- GdHgAl (space group P63/mmc), on the lattice of GdHgPb: PBE largest spin moment on one atom 6.888 μB